InCl3 on clean CoSi2(111) with a Si-Co-Si trilayer termination, coverage 0.91 per nm², intact by r²SCAN+rVV10 (remark: at best metastable, as a reacted form is lower in r2SCAN+rVV10) => shortest In-Si bond length between adsorbate and surface 2.80 angstrom, shortest In-Co bond length between adsorbate and surface 2.51 angstrom, shortest Cl-Si bond length between adsorbate and surface 2.22 angstrom, maximum change in In–Cl bond length upon adsorption 0.406 angstrom